Computed values

SiO2 (amorphous, dried, strained exposed Si, 1.4 free OH/nm²), aniline adsorbed, surface cell area 1.45 nm², p = 10 Pa
functional: transition-state theory on ωB97M-V//r2SCAN+rVV10
remark: not checked against measurements; one patch of a glass that a learned potential made; the slab has a lower form
log10 of the equilibrium site occupancy (fraction of sites) by the intact molecule at 250 °C, neglecting reactions: 0.0

dissociative attachment process e + IrF3(NH2) → F + IrF2(NH2)⁻ in the gas phase
functional: CCSD(T)//ωB97X-D3(BJ)
remark: not checked against measurements
thermodynamic threshold energy at 0 K: 1.44 eV

SiCl4 adsorbed on bare tetragonal W2N(001), of the β-Mo2N type, coverage 0.68 per nm², intact
functional: rev-vdW-DF2
remark: the surface is metastable, as it has a lower form; at best metastable, as a reacted form is lower in r2SCAN+rVV10; a bond of the surface opens
shortest Cl-W bond length between adsorbate and surface: 2.49 Å

gas-phase ion-pair formation e⁻ + nPrOH → CH3CH2CH2O⁺ (rearranged) + H⁻ + e⁻, parent molecule: 1-propanol
functional: PBE0-D3(BJ)//ωB97X-D3(BJ)
remark: not checked against measurements
thermodynamic threshold energy at 0 K: 9.79 eV

anatase TiO2 co-doped with 1 Al and 1 Sb on Ti sites per 8 formula units, most stable ordering identified (P-42m), optimized at zero stress
functional: LDA
remark: not checked against measurements
calculated E_g: 2.12 eV

Sc-doped wurtzite GaN with Sc on 8.33% of cation sites, (0001) film, +3% epitaxial strain, one Ga44Sc4N48 SQS supercell, single-domain state
functional: r2SCAN
remark: the same calculation in r2SCAN+rVV10 missed its lab check
clamped-film piezoelectric coefficient d33,f along the film normal: 4.94 pm/V

gaseous Ir(MeCp)(C4H6), C4H6: butadiene
functional: ωB97M-V//PBE0-D3(BJ)
ground-state spin multiplicity, M = 2S + 1: 1

wurtzite GaN with B on 8.33% of the cation sites, (0001) film at +3% biaxial strain, one quasi-random Ga44B4N48 cell
functional: r2SCAN+rVV10
crystal volume per cation-sublattice site: 22.52 Å³
axial ratio c/a: 1.559
ū (cell-averaged internal parameter): 0.3832
(σ_xx + σ_yy)/2 with z along the plane normal, tensile positive: 12.5 GPa

Mg in place of Ga at the 180° domain wall on (21-30) in wurtzite GaN, an IDB* with a kink every 2½ cells, whose step moves those kinks, charge -1, one defect per 87 Å² of wall
functional: r2SCAN+rVV10
remark: not checked against measurements; uncorrected for its images' field, which can attract the wall
binding energy between defect and domain wall, E_b > 0 for attraction: 0.089 eV
abs(E_domain 1 − E_domain 2) of the defect: 0.000 eV

the aqueous cleavage of the Si-O bond of Si(OH)3-OSiH3 (a cluster model of SiO2) by acetic acid, 3 further explicit waters, etchant at 1 mol/L, associative path
functional: ωB97M-V/C-PCM//B3LYP-D4
remark: this method missed its lab check; the change with temperature is unreliable
log10 of the Eyring rate constant per bond (s⁻¹) at 80 °C and 1 M etchant: -2.0

reduced-density amorphous InGaZnO4 (ρ = 5.24 g cm⁻³), In atom (neighbours O at 2.03, 2.09, 2.14, 2.19 and 2.34 Å; H at 2.29 Å; nearest metal Ga at 2.99 Å; 2.29 Å from the defect) at interstitial H (charge 0; as H on metal; nearest metals In at 2.3 Å, Ga at 3.1 Å, In at 3.1 Å, Zn at 3.2 Å and In at 3.2 Å)
functional: LAK on r2SCAN geometries
remark: a learned potential made the glass; this form is never the stable one in HSE06
atomic s spin population ρ_s in the PAW sphere: -0.010 electrons
on-site p spin magnetisation within the PAW radius: -0.001 electrons
d-projected spin population within the atomic PAW sphere: 0.011 electrons

amorphous AlN, reaction Al-N + H2 → Al-H + H-N of one molecule with one Al-N bond, lowest found in a search over such bonds
functional: PBE0-D3(BJ) on r2SCAN+rVV10 geometries
remark: the same calculation in r2SCAN+rVV10 missed its lab check on reaction energies; a learned potential made the glass; the search is unsure in glasses with a metal; the attacked bond doesn't fully break
ΔE_rxn (vs. free molecule + empty glass, negative = favourable): -1.20 eV

Be-Sn co-doped wurtzite AlN with 16.7% Be and 16.7% Sn on the cation sites, unstressed single-domain crystal, disorder represented by a single Al32Be8Sn8N48 quasirandom cell
functional: r2SCAN
remark: not checked against measurements
piezoelectric constant e33: 1.35 C/m2
piezoelectric constant e31: -0.53 C/m2
piezoelectric constant e15: -0.25 C/m2
e31,eff of a substrate-clamped thin film: -0.93 C/m2

bare Mo(110) surface, reaction MoO2Cl2 → MoOCl2* + O* at a full inhibitor layer of acetylacetone (enol) (bound by Hacac → C5H7O2* + ½ H2; 3.3 per nm²), 1.54 nm² surface unit cell
functional: r2SCAN+rVV10
remark: not checked against measurements; from a constrained structure, not a true saddle; the inhibitors move aside, over an unknown barrier; the top may be a constrained point on the way into the layer
transition-state energy relative to the separated reactants: -0.49 eV
E_TS(inhibited) − E_TS(uninhibited), each at its best site: 4.67 eV

amorphous carbon hydrogenated to 36 at.% H (model composition C96H54), reaction C=C + H2O → C(OH)-CH of one molecule with one C=C bond, at one 1.34 Å bond picked for a low transition state, with the attacked C bonded to 3 C, and the double bond's other C to 1 H and 2 C at angles of 116° and 128° to the bond, before the molecule comes
functional: r2SCAN+rVV10
remark: the glass is a bond-switching model
q_Bader(attacked C): -0.13 e
Bader charge of the double bond's other C: 0.02 e

free pair of neutral silver and lutetium atoms, vs. E_cm, classical scattering on the repulsive part of V(r), lowest state found
functional: scalar-relativistic PBE0
remark: not checked against measurements
momentum-transport cross section for collisions at 100 eV: 5.00 Å²
momentum-transport cross section for collisions at 300 eV: 3.27 Å²
momentum-transport cross section for collisions at 1000 eV: 1.93 Å²
momentum-transport cross section for collisions at 3000 eV: 1.10 Å²